First-principles data

[optB88-vdW on rev-vdW-DF2 geometries] pristine (110) facet of Ta, ordered monolayer of the carboxylic acid C7HF5O2 (R-COOH → RCOO* + ½ H2, R = pentafluorophenyl), molecular coverage 3.72 nm⁻², 2 per periodic cell (remark: not checked against measurements; a carboxylate has bent over, and binds through its carbon too): energy change per molecule on reaction of the gas with the uncoated surface (negative if energy is released) = -4.01 eV
[RPBE//rev-vdW-DF2] H2 on the (211) surface of rhodium precovered with 7.5 oxygen atoms per nm², A = 1.07 nm² (remark: the same calculation in rev-vdW-DF2 missed its lab check on clean surfaces; it may split as it lands): change in adsorption energy relative to the clean surface (positive = weaker binding) = 0.31 eV
[LAK on r2SCAN geometries] a-Ga-Zn-O (cation ratio Ga:Zn = 5:1), O atom (of a hydroxyl; neighbours Ga at 1.90 Å (which has 4 O), Ga at 1.91 Å (4 O); H at 0.973 Å; 0.97 Å from the defect) at an O vacancy holding two H (charge +2; as one H on metal and a hydroxyl; the missing O was bonded to 2 Ga and 1 Zn; nearest metals Ga at 1.8 Å, Ga at 2.1 Å, Zn at 2.5 Å, Ga at 2.9 Å and Ga at 3.1 Å) (remark: such values missed their lab check; a learned potential made the glass): ¹⁷O quadrupole coupling C_Q (eQV_zz/h) = 6.90 MHz, electric-field-gradient (EFG) asymmetry η = 0.83
[detailed balance with unit sticking on optB88-vdW//rev-vdW-DF2] Ni(EtCp)2 adsorbed on Al-terminated NiAl(100) (remark: the same calculation in rev-vdW-DF2 missed its lab check on binding energies): log10 k_des(200 °C) in s⁻¹ = -5.2, log10 k_des(300 °C) in s⁻¹ = -0.8, log10 k_des(400 °C) in s⁻¹ = 2.2